DFT results

At the GFN1-xTB (tight binding) level, monoclinic WMoS2Se2 (Cm, monoclinic) ([010] axis strained uniaxially by +0.8%) shows an E(ε) − E(0) of 0.560 meV/atom and a tension-positive uniaxial stress of 1.230 GPa.
According to PBEsol+D3(BJ), cubic K4SnS4 (P-43m, cubic) (under biaxial strain of -0.75% in the (001) plane) has an E(ε) − E(0) of 0.654 meV/atom and a mean biaxial stress (tension positive) of -0.397 GPa.
At the PBEsol level, orthorhombic In6P5As (C222, orthorhombic) (under biaxial strain of +2.4% in the (001) plane) shows an E(ε) − E(0) of 7.558 meV/atom and a mean biaxial stress (tension positive) of 1.915 GPa.
According to SevenNet-l3i5 (machine-learned potential), orthorhombic AuCuSn8 (C222, orthorhombic) (under biaxial strain of -3.6% in the (100) plane) has an E(ε) − E(0) of 10.99 meV/atom and a mean biaxial stress (tension positive) of -1.940 GPa.
According to PET-OMat-S (machine-learned potential), rhombohedral PbSiGe2 (R3m, rhombohedral) ([1-100] axis strained uniaxially by -2%) has an E(ε) − E(0) of 2.005 meV/atom and a tension-positive uniaxial stress of -1.186 GPa.
At the optB88-vdW level, half-Heusler HfNiSn (under uniaxial strain of -4.5% in the [111] direction, other dimensions fixed) shows an E(ε) − E(0) of 28.08 meV/atom and a tension-positive uniaxial stress of -10.97 GPa.
According to PET-OMAD-S (machine-learned potential), C15 LuNi2 (under uniaxial strain of +1.6% in the [001] direction, other dimensions fixed) has an E(ε) − E(0) of 2.097 meV/atom and a tension-positive uniaxial stress of 2.909 GPa.
According to RPBE, CsGaS2-mC16 (C2/c) (+1.2% biaxial strain in the (001) plane) has an E(ε) − E(0) of 0.524 meV/atom and a mean biaxial stress (tension positive) of 0.183 GPa.
According to optB88-vdW, hexagonal WMoSe2Te2 (P-6m2, hexagonal) (under biaxial strain of -2.25% in the (0001) plane) has an E(ε) − E(0) of 13.94 meV/atom and a mean biaxial stress (tension positive) of -4.210 GPa.
At the GFN1-xTB (tight binding) level, WSSe (P-6m2) (+0.8% biaxial strain in the (0001) plane) shows an E(ε) − E(0) of 1.582 meV/atom and a mean biaxial stress (tension positive) of 1.725 GPa.
According to PBEsol, tetragonal Sc2TaVO8 (I-4, tetragonal) (under biaxial strain of +1.5% in the (001) plane) has an E(ε) − E(0) of 5.693 meV/atom and a mean biaxial stress (tension positive) of 5.599 GPa.
At the MACE-MPA-0 (machine-learned potential) level, Si2CGe (R3m) (-0.5% uniaxial strain along [0001]) shows an E(ε) − E(0) of 0.113 meV/atom and a tension-positive uniaxial stress of -0.566 GPa.
According to bond-order (force field), orthorhombic Cd3SeTe2 (Imm2, orthorhombic) (under biaxial strain of +1.5% in the (001) plane) has an E(ε) − E(0) of 2.380 meV/atom and a mean biaxial stress (tension positive) of 0.796 GPa.
At the PBE+D3(BJ) level, trigonal Li3LaBi2 (P-3m1, trigonal) (under biaxial strain of +2% in the (0001) plane) shows an E(ε) − E(0) of 5.378 meV/atom and a mean biaxial stress (tension positive) of 1.748 GPa.
At the optB88-vdW level, CdCl2 (R-3m) (+4.5% shear strain between [1-100] and [0001]) shows an E(ε) − E(0) of 1.067 meV/atom and a stress in shear of 0.277 GPa.
According to PBEsol, orthorhombic Nb3Al5 (Pmmm, orthorhombic) ((001) biaxial strain, ε∥ = +1.5%, ε⊥ = 0) (remark: doubtful) has an E(ε) − E(0) of 6.584 meV/atom.
According to PBEsol, La-123 (Ba2LaCu3O7) ([001] axis strained uniaxially by +2%) has an E(ε) − E(0) of 1.956 meV/atom.
According to PBEsol, In3AlN4 (C2/m) (+1% uniaxial strain along [001]) has an E(ε) − E(0) of 0.730 meV/atom and a tension-positive uniaxial stress of 2.107 GPa.
According to PET-OMat-S+D3(BJ) (machine-learned potential), rhombohedral Sb2Se2Te (R-3m, rhombohedral) ((0001) biaxial strain, ε∥ = +3%, ε⊥ = 0) has an E(ε) − E(0) of 15.85 meV/atom and a mean biaxial stress (tension positive) of 2.786 GPa.
At the MACE-MPA-0 (machine-learned potential) level, 27R-SiC (R3m, rhombohedral) (under uniaxial strain of +2% in the [1-100] direction, other dimensions fixed) shows an E(ε) − E(0) of 5.938 meV/atom and a tension-positive uniaxial stress of 8.955 GPa.
At the PET-OMAD-S (machine-learned potential) level, hexagonal KYAg10 (P6/mmm, hexagonal) ([1-100] axis strained uniaxially by -1.6%) shows an E(ε) − E(0) of 1.347 meV/atom and a tension-positive uniaxial stress of -1.363 GPa.
According to PET-OMAD-S (machine-learned potential), orthorhombic ZrMoGeSi3 (Amm2, orthorhombic) ([100] axis strained uniaxially by -0.75%) has an E(ε) − E(0) of 0.632 meV/atom and a tension-positive uniaxial stress of -1.811 GPa.
At the SevenNet-l3i5 (machine-learned potential) level, monoclinic PbCd3Se2Te2 (Pm, monoclinic) (under biaxial strain of -0.8% in the (010) plane) shows an E(ε) − E(0) of 0.645 meV/atom and a mean biaxial stress (tension positive) of -0.359 GPa.
At the GFN1-xTB (tight binding) level, zincblende GaAs (F-43m, cubic) ([110] axis strained uniaxially by +1.5%) shows an E(ε) − E(0) of 1.222 meV/atom and a tension-positive uniaxial stress of 1.086 GPa.
At the PET-OMat-S (machine-learned potential) level, TaWNi6 (P-6m2) (-2.4% biaxial strain in the (0001) plane, other dimensions held) shows an E(ε) − E(0) of 27.02 meV/atom and a mean biaxial stress (tension positive) of -15.96 GPa.
According to PBE, monoclinic Hg4SnGeSe8 (C2, monoclinic) ([010] axis strained uniaxially by +2.4%) has an E(ε) − E(0) of 1.204 meV/atom and a tension-positive uniaxial stress of 0.558 GPa.
At the r2SCAN+rVV10 level, rhombohedral Sb3AsSe3 (R3m, rhombohedral) (under uniaxial strain of +2.4% in the [1-100] direction, other dimensions fixed) shows an E(ε) − E(0) of 1.204 meV/atom and a tension-positive uniaxial stress of 0.520 GPa.
At the SevenNet-0 (machine-learned potential) level, orthorhombic TiTaNbCo9 (Amm2, orthorhombic) (under uniaxial strain of +2% in the [100] direction, other dimensions fixed) shows an E(ε) − E(0) of 3.466 meV/atom and a tension-positive uniaxial stress of 4.506 GPa.
According to MACE-MPA-0 (machine-learned potential), T2-V5B2Si ([001] axis strained uniaxially by -2%) has an E(ε) − E(0) of 4.836 meV/atom and a tension-positive uniaxial stress of -6.861 GPa.
According to MACE-MPA-0 (machine-learned potential), orthorhombic CoNi4Si10 (Immm, orthorhombic) (under uniaxial strain of +3% in the [001] direction, other dimensions fixed) has an E(ε) − E(0) of 8.744 meV/atom and a tension-positive uniaxial stress of 6.684 GPa.
According to MACE-MPA-0 (machine-learned potential), rhombohedral Mo2CoNiSi2 (R-3m, rhombohedral) (under biaxial strain of -1% in the (0001) plane) (remark: doubtful: it relaxed to a cell whose proportions differ from the given one's by over 8%) has an E(ε) − E(0) of 0.969 meV/atom and a mean biaxial stress (tension positive) of -1.065 GPa.
According to PET-OMAD-S (machine-learned potential), Ba2PbSnO6 (P4/mmm) (-1% uniaxial strain along [110]) has an E(ε) − E(0) of 1.040 meV/atom and a tension-positive uniaxial stress of -2.272 GPa.